Relaxed structures from a DFT study of interstitial O near the interface of amorphous Al2O3 on amorphous InGaZn4O7

They can include metastable forms and reference structures, such as a clean host or a free molecule. Learned potentials proposed many of the starting structures, and made any amorphous part.

A periodic cell (Al52Ga11In11O156Zn44, charge -2), relaxed in r2SCAN:
274
Lattice="11 0 0 0 11 0 0 0 25.5228" pbc="T T T"
Al 3.624 1.351 0.059
Zn 3.561 4.397 0.078
Zn 0.555 1.324 0.227
O 5.524 3.9 0.188
O 8.565 7.747 0.169
Al 10.679 4.573 0.366
Zn 2.221 6.993 0.438
Zn 5.074 8.637 0.364
Ga 6.65 0.497 0.505
Zn 10.507 7.92 0.502
O 7.003 9.728 0.568
In 7.55 5.795 0.687
O 3.202 8.854 0.807
O 5.976 7.196 1.394
Zn 8.623 2.291 1.463
O 2.975 5.599 1.463
O 3.963 1.875 1.711
O 10.427 1.558 1.839
O 6.854 1.359 2.118
O 7.758 3.94 2.108
O 0.848 7.608 2.12
In 7.726 8.43 2.113
O 10.84 4.467 2.151
In 5.69 3.182 2.304
Zn 4.461 6.508 2.395
O 8.58 6.548 2.537
Zn 1.324 5.707 2.617
Zn 2.364 8.898 2.672
O 9.537 9.381 2.846
Zn 10.756 10.88 2.78
O 1.686 10.689 2.97
Ga 3.048 0.956 3.069
Zn 0.338 2.769 3.181
O 4.902 4.875 3.337
Zn 10.476 7.753 3.636
O 3.799 7.896 3.624
O 6.929 9.57 3.63
In 8.954 4.814 3.663
Zn 6.296 0.584 3.818
O 2.173 2.46 3.771
O 4.409 10.972 3.793
O 1.983 5.452 4.442
O 5.415 2.489 4.454
Zn 5.24 8.962 4.474
Ga 8.646 10.043 4.523
O 10.211 3.326 4.723
In 3.438 3.838 4.711
O 10.287 0.158 4.754
Zn 5.766 5.786 4.838
O 0.959 8.38 4.87
O 10.024 6.216 4.96
Zn 2.615 7.276 5.093
O 7.686 0.474 5.267
O 7.583 5.038 5.314
Zn 0.988 10.325 5.301
O 9.049 8.536 5.476
O 6.377 7.411 5.587
Zn 4.366 0.64 5.68
In 0.414 4.813 5.761
Zn 9.476 1.611 5.875
Ga 8.152 6.893 5.941
O 2.491 0.324 6.046
O 4.694 4.693 6.098
In 6.463 3.278 6.222
O 4.989 9.809 6.198
O 1.917 3.594 6.622
In 10.748 7.979 6.665
O 3.326 7.699 6.81
Zn 6.688 10.832 6.853
Zn 1.618 1.655 7.035
O 5.485 1.457 7.122
O 8.216 2.463 7.126
Zn 2.971 9.62 7.218
Zn 5.519 8.228 7.31
O 0.82 9.595 7.347
O 0.635 6.178 7.406
O 10.768 1.543 7.534
O 8.959 7.079 7.665
Zn 4.706 5.196 7.959
O 6.981 9.427 8.035
Zn 2.377 6.84 8.211
O 6.204 4 8.271
Zn 9.739 2.932 8.477
Ga 2.042 3.824 8.507
O 5.609 6.782 8.614
Zn 0.17 10.909 8.603
Zn 4.359 1.052 8.691
O 2.65 2.103 8.833
Zn 6.981 2.283 8.762
O 3.719 10.279 8.841
Zn 10.232 5.819 8.887
O 3.124 5.167 9.07
Zn 7.143 5.52 9.196
O 8.833 4.541 9.264
In 8.342 8.601 9.275
O 0.43 4.005 9.351
O 9.633 10.226 9.601
O 2.363 7.691 9.881
O 8.586 2.117 10.018
O 5.723 1.469 10.104
O 10.412 7.232 10.212
O 1.168 0.052 10.292
Zn 5.525 7.467 10.43
O 7.526 7.105 10.464
In 2.83 9.622 10.61
Ga 8.631 0.422 10.669
In 2.243 1.738 10.964
Ga 8.498 3.762 11.063
O 6.709 4.256 11.148
Zn 3.412 5.269 11.137
Ga 1.032 7.307 11.061
O 7.394 10.15 11.055
Ga 5.437 2.878 11.277
O 3.654 3.336 11.307
Zn 0.437 4.374 11.303
O 4.68 8.89 11.365
Zn 10.792 10.069 11.434
Zn 5.569 10.68 11.362
O 3.541 0.311 11.836
O 9.673 5.011 11.788
Zn 8.997 7.025 11.768
O 4.907 6.194 11.901
O 1.64 5.78 12.015
O 1.214 8.867 12.022
O 0.759 2.657 12.14
O 9.645 0.471 12.208
O 9.46 8.767 12.551
O 8.515 2.79 12.819
Zn 6.493 5.529 12.782
O 5.695 2.313 13.01
Zn 7.893 9.889 12.973
Ga 10.21 2.031 13.126
Zn 4.571 7.798 13.054
O 5.803 10.811 13.396
Al 4.098 0.286 13.548
O 8.103 6.399 13.586
Zn -0.001 8.584 13.652
Zn 9.628 5.244 13.757
O 2.86 7.424 13.906
Zn 4.33 3.246 14.019
Al 1.86 5.982 13.972
Zn 1.642 2.597 14.146
Ga 7.173 2.695 14.081
O 0.109 6.663 14.139
O 6.162 8.123 14.123
O 2.752 4.405 14.181
O 0.25 1.158 14.334
O 3.268 1.593 14.294
O 10.53 3.699 14.371
O 6.402 4.374 14.39
O 3.948 9.821 14.578
O 7.628 9.995 14.878
Al 7.6 7.467 14.973
O 1.116 9.478 14.95
Al 5.789 9.736 14.983
Al 2.721 8.72 15.074
Al 0.417 10.988 15.568
O 7.789 1.831 15.666
O 1.614 5.885 15.878
O 9.191 7.823 15.851
Al 8.167 0.137 16.022
Al 5.919 4.869 16.044
O 4.351 5.772 16.033
Al 0.007 6.753 15.981
O 4.643 3.312 16.075
Al 10.786 3.825 16.09
Al 2.943 4.512 16.083
O 1.519 3.253 16.203
O 9.816 10.527 16.177
O 6.997 6.415 16.306
O 5.417 0.243 16.43
O 10.003 5.403 16.537
O 3.072 8.217 16.705
O 6.133 8.857 16.669
O 1.083 0.539 17.009
Al 4.876 1.823 17.006
O 7.362 4.141 16.983
Al 9.794 8.988 17.019
O 9.877 2.848 17.19
O 0.309 8.091 17.198
Al 1.678 2.035 17.477
Al 7.973 2.538 17.471
Al 8.44 5.45 17.466
Al 3.569 6.522 17.481
O 7.699 10.966 17.745
Al 6.422 7.508 17.828
O 3.343 1.591 17.913
O 3.056 4.747 17.892
Al 6.011 10.229 17.855
Al 1.863 8.543 17.972
O 6.171 2.325 18.182
O 5.07 6.54 18.487
O 7.772 6.631 18.642
O 2.473 7.128 18.749
O 9.467 9.414 18.714
O 2.214 10.015 18.845
O 1.107 2.95 18.88
O 8.798 1.883 19.043
Al 10.195 3.077 19.048
O 9.162 4.572 19.038
O 6.007 8.851 19.099
O 5.05 0.106 19.247
Al 8.905 0.12 19.219
Al 3.303 0.357 19.194
Al 2.495 4.178 19.438
Al 5.734 3.09 19.688
O 3.933 3.131 20.089
O 6.468 4.664 20.082
O 1.163 5.267 20.112
Al 8.226 5.605 20.139
Al 5.226 5.918 20.131
O 0.756 8.408 20.143
Al 10.023 8.479 20.08
O 10.684 0.245 20.269
Al 2.066 6.92 20.418
Al 1.189 10.15 20.427
O 9.418 6.945 20.496
Al 5.055 8.646 20.581
O 7.755 10.826 20.573
Al 6.077 0.324 20.732
O 3.602 5.585 20.698
O 2.459 0.434 20.777
O 10.539 3.017 20.91
O 3.333 8.334 21.035
O 5.873 2.028 21.106
O 5.87 7.168 21.224
Al 0.582 4.323 21.444
O 9.514 9.173 21.65
O 5.311 10.02 21.644
Al 10.739 1.425 21.659
Al 4.241 2.627 21.83
O 8.374 5.532 22.032
O 2.204 3.736 22.079
O 1.846 6.632 22.192
Al 9.044 7.278 22.203
Al 8.398 10.485 22.236
O 0.962 10.059 22.365
O 9.238 1.129 22.531
Al 3.301 5.316 22.547
Al 2.355 0.316 22.58
O 3.955 1.153 22.781
O 4.726 4.059 22.825
Al 3.002 8.062 22.8
O 1.06 1.608 22.936
O 10.789 4.785 22.98
O 7.651 7.923 23.024
O 6.861 0.3 23.077
Al 5.989 7.209 23.105
O 4.226 6.805 23.21
O 10.454 7.483 23.286
O 7.553 3.358 23.411
Al 8.949 4.571 23.357
Al 10.627 9.3 23.388
Al 5.091 10.589 23.378
O 3.269 9.846 23.505
Al 7.917 1.644 23.584
Al 0.829 6.348 23.698
Al 1.649 3.251 23.799
O 8.984 9.942 23.901
Al 6.042 4.2 24.015
O 2.276 5.078 24.118
O 5.755 8.863 24.083
O 6.559 5.858 24.21
O 1.953 7.86 24.266
Al 7.713 8.889 24.561
O 3.034 2.742 24.779
Al 2.126 9.575 25.032
O 5.048 0.417 25.092
O 0.401 3.153 25.128
O 9.07 4.716 25.141
O 0.304 9.536 25.101
O 8.046 1.474 25.309
O 2.177 0.33 25.498
O 0.332 6.146 25.454

A periodic cell (Al52Ga11In11O156Zn44), relaxed in r2SCAN:
274
Lattice="11 0 0 0 11 0 0 0 25.5228" pbc="T T T"
Al 3.627 1.361 0.045
Zn 3.569 4.399 0.049
Zn 0.549 1.321 0.203
O 5.521 3.894 0.176
O 8.562 7.753 0.179
Al 10.685 4.574 0.352
Zn 2.247 6.977 0.39
Zn 10.517 7.904 0.434
Zn 5.087 8.642 0.387
Ga 6.654 0.506 0.515
O 7.013 9.737 0.589
In 7.562 5.814 0.668
O 3.21 8.848 0.802
Zn 8.618 2.315 1.432
O 2.984 5.596 1.444
O 6.006 7.196 1.433
O 3.945 1.882 1.704
O 10.414 1.548 1.829
O 6.875 1.369 2.126
O 7.744 3.985 2.068
O 10.839 4.464 2.141
O 0.863 7.596 2.076
In 7.736 8.446 2.124
In 5.686 3.189 2.278
Zn 4.458 6.509 2.38
Zn 1.34 5.692 2.574
O 8.694 6.596 2.572
Zn 2.343 8.891 2.636
Zn 10.701 10.883 2.796
Ga 3.027 0.94 3.03
O 9.521 9.352 2.959
O 1.651 10.671 3.019
Zn 0.318 2.768 3.159
O 4.853 4.867 3.328
Zn 10.457 7.655 3.503
In 8.92 4.809 3.646
O 3.773 7.887 3.614
O 6.93 9.562 3.662
Zn 6.304 0.596 3.83
O 2.142 2.42 3.791
O 4.394 10.957 3.767
O 5.448 2.487 4.381
O 1.922 5.44 4.437
Zn 5.226 8.949 4.428
Ga 8.632 9.995 4.612
O 10.172 3.346 4.697
In 3.402 3.829 4.662
O 10.255 0.149 4.785
Zn 5.704 5.754 4.839
O 0.902 8.343 4.807
O 9.927 6.284 5.044
Zn 2.581 7.269 5.058
Zn 0.989 10.292 5.221
O 7.529 5.005 5.272
O 7.64 0.416 5.355
Zn 4.29 0.564 5.626
O 6.328 7.383 5.569
In 0.35 4.803 5.744
O 8.899 8.62 5.814
Zn 9.407 1.577 5.884
Ga 8.098 6.843 5.922
O 2.441 0.263 6.109
O 4.628 4.641 6.095
In 6.42 3.234 6.169
O 4.957 9.747 6.188
O 1.823 3.574 6.631
In 10.743 7.922 6.574
O 3.247 7.674 6.812
Zn 6.583 10.762 6.874
O 5.38 1.443 7.004
Zn 1.499 1.641 6.961
O 8.184 2.48 7.116
Zn 5.342 8.128 7.237
O 0.794 9.508 7.34
Zn 2.884 9.592 7.29
O 0.539 6.142 7.423
O 10.684 1.496 7.537
O 8.681 6.839 7.742
Zn 4.647 5.084 7.982
O 6.209 3.995 8.231
Zn 2.33 6.745 8.195
O 6.672 9.532 8.353
Zn 4.198 1.145 8.511
Zn 9.689 2.857 8.529
Ga 1.952 3.802 8.5
O 5.556 6.722 8.534
Zn 0.015 10.817 8.515
Zn 6.99 2.296 8.734
O 2.521 2.068 8.823
Zn 7.263 5.588 8.843
Zn 10.191 5.71 8.929
O 3.814 10.265 8.884
O 3.086 5.08 9.123
In 8.254 8.464 9.159
O 0.362 3.978 9.38
O 8.754 4.433 9.354
O 9.472 10.101 9.538
O 5.675 1.319 9.844
O 2.315 7.638 9.836
Zn 5.633 10.159 10.022
O 8.523 2.009 10.064
O 1.067 10.907 10.145
O 10.39 7.13 10.232
O 7.476 7.008 10.425
Zn 5.466 7.238 10.391
In 2.759 9.532 10.597
Ga 8.515 0.295 10.696
In 2.051 1.63 10.887
Ga 1.034 7.193 11.048
Ga 8.401 3.657 11.113
Ga 5.347 2.444 11.25
Zn 3.434 5.052 11.243
O 4.7 8.81 11.22
O 7.22 10.146 11.183
Zn 0.352 4.373 11.344
Zn 10.707 9.854 11.264
O 3.652 3.111 11.39
O 6.58 3.805 11.458
Zn 8.936 6.948 11.734
O 3.207 0.175 11.798
O 9.57 4.946 11.825
O 4.908 6.103 11.943
O 1.664 5.712 12.045
O 1.15 8.766 11.985
O 9.709 0.312 12.087
O 0.667 2.619 12.079
O 9.388 8.657 12.597
O 5.521 1.085 12.672
Zn 6.454 5.341 12.791
O 8.576 2.675 12.911
Ga 10.208 1.811 12.986
Zn 4.716 7.84 12.975
Zn 7.728 9.607 12.993
Al 3.895 0.414 13.352
O 8.03 6.282 13.601
Zn 0.005 8.641 13.649
Zn 9.701 5.321 13.772
O 5.776 1.852 13.895
O 2.99 7.517 13.862
Al 1.977 6.057 14.011
Zn 1.514 2.78 14.123
O 6.322 8.335 14.094
O 3.104 1.681 14.164
Zn 4.334 3.225 14.166
O 2.808 4.456 14.213
O 0.215 6.75 14.197
Ga 7.399 2.728 14.296
O 0.149 1.286 14.401
O 10.721 3.911 14.439
O 6.345 4.259 14.44
O 4.188 9.969 14.36
O 7.278 10.594 14.636
O 1.25 9.656 14.798
Al 2.842 8.886 14.95
Al 7.586 7.357 14.97
Al 5.789 9.803 15.249
Al 0.396 0.036 15.538
O 9.066 7.887 15.829
O 7.951 1.925 15.854
O 1.767 5.977 15.94
Al 8.16 0.195 16
O 4.366 5.759 16.04
Al 0.171 6.781 16.017
O 9.761 10.467 15.995
Al 2.989 4.495 16.15
Al 5.931 4.868 16.111
O 4.63 3.298 16.179
Al 10.868 3.91 16.163
O 1.572 3.281 16.273
O 6.875 6.437 16.281
O 5.361 0.199 16.556
O 10.116 5.514 16.642
O 3.175 8.396 16.599
O 6.305 8.914 16.71
O 0.987 0.561 17.025
O 7.431 4.202 17.017
Al 9.757 9.003 16.981
Al 4.893 1.819 17.116
O 0.358 8.232 17.064
O 9.945 2.975 17.272
Al 1.671 2.024 17.527
Al 3.56 6.539 17.456
Al 8.044 2.602 17.565
Al 8.574 5.425 17.577
O 7.756 10.975 17.741
Al 6.452 7.5 17.83
Al 1.932 8.674 17.848
O 3.087 4.78 17.944
O 3.337 1.566 17.95
Al 6.086 10.261 17.979
O 6.223 2.357 18.223
O 5.064 6.579 18.473
O 7.806 6.64 18.623
O 2.445 7.227 18.654
O 9.513 9.431 18.692
O 2.236 10.062 18.849
O 1.152 2.947 18.945
O 8.86 1.898 19.07
Al 10.256 3.104 19.112
O 9.177 4.584 19.128
O 6.015 8.848 19.109
Al 8.959 0.137 19.241
O 5.106 0.151 19.332
Al 3.348 0.37 19.259
Al 2.535 4.203 19.493
Al 5.77 3.108 19.735
O 3.971 3.124 20.114
O 6.476 4.702 20.084
O 1.152 5.309 20.079
Al 5.215 5.939 20.113
Al 10.028 8.503 20.087
Al 8.204 5.636 20.187
O 0.755 8.425 20.165
O 10.7 0.26 20.282
Al 2.04 6.976 20.355
Al 1.205 10.16 20.437
O 9.392 6.982 20.506
Al 5.06 8.655 20.59
O 7.78 10.83 20.572
O 3.586 5.593 20.656
O 2.473 0.435 20.808
Al 6.122 0.351 20.859
O 10.556 3.043 20.951
O 3.329 8.349 21.002
O 5.927 2.073 21.162
O 5.872 7.17 21.216
Al 0.586 4.38 21.436
Al 10.759 1.442 21.678
O 9.534 9.194 21.663
O 5.318 10.001 21.675
Al 4.277 2.637 21.856
O 2.199 3.772 22.056
O 8.368 5.564 22.055
O 1.842 6.65 22.159
Al 9.044 7.307 22.218
Al 8.422 10.497 22.243
O 0.973 10.073 22.381
O 9.251 1.143 22.54
Al 3.295 5.342 22.525
Al 2.368 0.327 22.599
O 3.979 1.157 22.789
O 4.726 4.091 22.823
Al 2.987 8.08 22.772
O 1.081 1.622 22.947
O 6.857 0.325 23.024
O 10.793 4.822 22.976
O 7.644 7.95 23.024
Al 5.985 7.227 23.104
O 4.22 6.834 23.184
O 10.448 7.505 23.307
O 7.559 3.384 23.406
Al 8.963 4.584 23.354
Al 10.633 9.322 23.393
Al 5.086 10.577 23.4
O 3.274 9.854 23.509
Al 7.913 1.668 23.566
Al 0.83 6.362 23.677
Al 1.653 3.267 23.782
O 8.981 9.958 23.913
Al 6.047 4.221 24.01
O 2.284 5.097 24.102
O 5.763 8.874 24.11
O 6.542 5.884 24.224
O 1.947 7.874 24.248
Al 7.711 8.901 24.568
O 3.035 2.747 24.757
Al 2.131 9.579 25.029
O 5.057 0.42 25.099
O 0.402 3.156 25.115
O 9.075 4.728 25.138
O 0.307 9.553 25.109
O 8.028 1.486 25.292
O 0.345 6.141 25.439
O 2.184 0.331 25.514

A periodic cell (Al52Ga11In11O156Zn44), relaxed in r2SCAN:
274
Lattice="11 0 0 0 11 0 0 0 25.5228" pbc="T T T"
Zn 3.553 4.388 0.049
Al 3.608 1.348 0.051
Zn 0.538 1.319 0.2
O 5.507 3.887 0.178
O 8.545 7.743 0.172
Al 10.666 4.571 0.354
Zn 2.234 6.962 0.384
Zn 10.5 7.895 0.443
Zn 5.074 8.63 0.391
Ga 6.636 0.497 0.514
O 6.992 9.727 0.587
In 7.545 5.807 0.668
O 3.195 8.835 0.796
Zn 8.612 2.304 1.427
O 2.985 5.592 1.445
O 6.002 7.19 1.435
O 3.943 1.873 1.707
O 10.416 1.552 1.835
O 6.865 1.367 2.12
O 7.747 3.976 2.073
O 10.841 4.465 2.144
O 0.868 7.592 2.08
In 7.74 8.443 2.121
In 5.684 3.186 2.283
Zn 4.456 6.505 2.388
Zn 1.346 5.691 2.582
O 8.694 6.596 2.565
Zn 2.353 8.887 2.639
Zn 10.732 10.886 2.792
O 9.54 9.36 2.939
O 1.677 10.675 3.031
Ga 3.049 0.945 3.057
Zn 0.339 2.767 3.162
O 4.872 4.868 3.337
Zn 10.482 7.678 3.517
In 8.949 4.812 3.634
O 3.797 7.899 3.618
O 6.953 9.569 3.658
Zn 6.325 0.592 3.828
O 2.162 2.429 3.808
O 4.417 10.965 3.792
O 5.45 2.484 4.41
O 1.954 5.459 4.44
Zn 5.244 8.969 4.436
Ga 8.663 10.016 4.59
O 10.208 3.362 4.705
In 3.427 3.842 4.686
O 10.297 0.16 4.778
Zn 5.737 5.765 4.842
O 0.939 8.368 4.813
O 9.962 6.3 5.031
Zn 2.612 7.29 5.073
Zn 1.037 10.32 5.234
O 7.677 0.437 5.333
O 7.566 5.018 5.264
O 6.367 7.396 5.568
Zn 4.361 0.603 5.657
In 0.384 4.826 5.746
O 8.945 8.643 5.785
Zn 9.458 1.593 5.87
Ga 8.145 6.869 5.894
O 2.506 0.282 6.123
O 4.667 4.66 6.106
In 6.475 3.25 6.17
O 5.032 9.781 6.199
O 1.873 3.608 6.637
In 10.781 7.957 6.581
O 3.301 7.721 6.814
Zn 6.66 10.79 6.883
Zn 1.583 1.674 6.967
O 5.462 1.465 7.062
O 8.23 2.474 7.107
Zn 5.397 8.161 7.243
O 0.841 9.54 7.349
Zn 2.941 9.634 7.324
O 0.616 6.181 7.411
O 10.764 1.52 7.522
O 8.757 6.893 7.709
Zn 4.712 5.104 7.993
O 6.289 4.032 8.213
Zn 2.404 6.793 8.207
O 6.743 9.576 8.375
Zn 9.741 2.872 8.475
Ga 2.014 3.844 8.504
O 5.613 6.753 8.536
Zn 0.095 10.865 8.536
Zn 4.299 1.179 8.583
O 2.623 2.126 8.831
Zn 7.008 2.321 8.763
Zn 7.332 5.646 8.785
Zn 10.305 5.77 8.931
O 3.901 10.296 8.912
O 3.151 5.118 9.136
In 8.343 8.506 9.126
O 8.854 4.505 9.249
O 0.434 4.019 9.394
O 9.527 10.154 9.547
O 2.4 7.689 9.848
O 5.74 1.361 9.97
O 8.604 2.054 10.002
Zn 5.71 10.186 10.054
O 1.214 10.944 10.141
O 10.475 7.228 10.201
O 7.561 7.051 10.39
Zn 5.557 7.237 10.413
In 2.865 9.573 10.649
Ga 8.564 0.375 10.745
In 2.22 1.665 10.892
Ga 8.501 3.778 10.967
Ga 1.116 7.224 11.047
Zn 3.512 5.075 11.238
O 4.785 8.81 11.24
Zn 10.798 9.821 11.159
O 7.257 10.249 11.249
Ga 5.499 2.44 11.439
O 6.689 3.878 11.356
Zn 0.446 4.395 11.36
O 3.776 3.154 11.488
Zn 8.994 6.989 11.716
O 3.406 0.243 11.832
O 9.668 5.048 11.771
O 9.902 0.296 11.991
O 1.731 5.75 12.048
O 4.982 6.106 11.969
O 1.2 8.795 11.999
O 0.832 2.646 12.084
O 9.379 8.657 12.641
O 8.873 2.856 12.704
O 7.863 1.79 12.778
Zn 6.503 5.231 12.802
Ga 10.391 1.76 12.88
Zn 4.737 7.822 12.983
Zn 7.716 9.6 13.014
O 5.396 1.588 13.212
Al 3.921 0.506 13.46
O 8.003 6.22 13.616
Zn 0.013 8.651 13.642
Zn 9.692 5.321 13.754
O 3.009 7.533 13.876
Zn 4.219 3.196 14.034
Al 1.994 6.077 14.035
O 6.346 8.355 14.089
Zn 1.467 2.813 14.18
O 2.756 4.455 14.233
O 0.245 6.767 14.23
O 2.979 1.639 14.309
Ga 6.875 2.204 14.284
O 6.203 3.987 14.346
O 10.772 3.981 14.431
O 4.18 9.984 14.362
O 0.042 1.338 14.468
O 7.168 10.69 14.617
O 1.234 9.694 14.788
Al 2.823 8.916 14.944
Al 7.563 7.32 14.958
Al 5.751 9.777 15.252
Al 0.348 0.043 15.542
O 8.998 7.866 15.85
O 7.773 1.874 15.856
Al 8.116 0.163 16.017
Al 5.901 4.772 16.036
O 4.347 5.677 16.026
O 1.82 6.005 15.997
Al 0.199 6.745 16.045
O 9.707 10.434 15.967
O 4.573 3.208 16.132
Al 10.8 3.872 16.154
Al 2.977 4.424 16.154
O 6.793 6.386 16.213
O 1.51 3.274 16.306
O 5.309 0.18 16.563
O 3.154 8.414 16.59
O 10.108 5.495 16.652
O 6.283 8.895 16.696
O 7.383 4.183 16.992
Al 9.723 8.976 16.975
O 0.896 0.547 17.054
Al 4.823 1.788 17.143
O 0.333 8.225 17.052
O 9.849 2.942 17.242
Al 3.487 6.487 17.411
Al 1.609 2 17.545
Al 7.963 2.58 17.548
Al 8.543 5.389 17.561
O 7.714 10.941 17.75
Al 6.392 7.453 17.786
Al 1.911 8.661 17.84
O 3.07 4.72 17.948
O 3.272 1.539 17.971
Al 6.045 10.23 17.981
O 6.159 2.35 18.227
O 4.998 6.562 18.444
O 7.753 6.609 18.579
O 2.397 7.197 18.633
O 9.492 9.422 18.683
O 1.081 2.931 18.95
O 2.197 10.041 18.855
O 8.799 1.879 19.063
Al 10.191 3.08 19.108
O 9.13 4.565 19.119
O 5.965 8.816 19.091
Al 8.924 0.119 19.242
O 5.071 0.133 19.333
Al 3.31 0.343 19.274
Al 2.494 4.18 19.5
Al 5.722 3.1 19.742
O 3.926 3.098 20.126
O 6.429 4.694 20.074
O 1.113 5.291 20.078
Al 5.167 5.933 20.084
Al 9.993 8.491 20.079
Al 8.15 5.625 20.169
O 0.719 8.402 20.17
O 10.665 0.247 20.283
Al 2.006 6.957 20.344
Al 1.166 10.139 20.443
O 9.323 6.982 20.48
O 3.548 5.574 20.648
Al 5.027 8.639 20.581
O 7.746 10.807 20.571
O 2.435 0.414 20.816
Al 6.091 0.337 20.862
O 10.502 3.03 20.954
O 3.296 8.332 20.991
O 5.894 2.06 21.163
O 5.838 7.151 21.201
Al 0.545 4.361 21.434
Al 10.726 1.429 21.68
O 9.506 9.18 21.657
O 5.286 9.983 21.672
Al 4.245 2.62 21.865
O 8.345 5.547 22.043
O 2.161 3.759 22.056
O 1.814 6.636 22.154
Al 9.011 7.292 22.205
Al 8.393 10.479 22.241
O 0.94 10.056 22.383
O 9.219 1.125 22.537
Al 3.265 5.33 22.52
Al 2.334 0.311 22.606
O 3.947 1.14 22.794
O 4.695 4.076 22.827
Al 2.957 8.065 22.764
O 1.049 1.609 22.95
O 6.826 0.311 23.02
O 10.765 4.81 22.977
O 7.613 7.939 23.012
Al 5.957 7.213 23.093
O 4.193 6.821 23.174
O 10.418 7.487 23.295
O 7.533 3.372 23.406
Al 8.936 4.574 23.351
Al 10.603 9.303 23.393
Al 5.058 10.559 23.4
O 3.247 9.837 23.505
Al 7.885 1.654 23.564
Al 0.802 6.35 23.673
Al 1.627 3.258 23.784
O 8.953 9.942 23.91
Al 6.023 4.212 24.008
O 2.26 5.085 24.102
O 5.738 8.86 24.108
O 6.519 5.875 24.217
O 1.921 7.859 24.244
Al 7.684 8.885 24.563
O 3.009 2.734 24.765
Al 2.109 9.562 25.028
O 5.036 0.408 25.099
O 0.379 3.151 25.116
O 9.055 4.72 25.137
O 0.283 9.536 25.108
O 8.012 1.472 25.289
O 0.325 6.137 25.439
O 2.165 0.317 25.51
